DFT results

amorphous HfO2 with 6.7 F per nm², surface Hf atom (bonded to 7 O, and to O of the adsorbate; 4.6 Å below the adsorbate-free surface's top heavy atom) beside reacted HCOOH (split into CHO2 (on Hf) and H (on O)), coverage 0.84 per nm² / HSE06 ΔSCF on r2SCAN+rVV10 geometries (remark: its lab check passed, but had no case like this; one small patch, and a learned potential made the glass; the surface is metastable, as it has a lower form; its calibration, in a metal, may not carry over; other products may be lower; less sure for a transition metal in a compound) / core-level Hf 4f7/2 binding energy (from the vacuum level of the adsorbate-free surface, calibrated to one measured line) 21.70 eV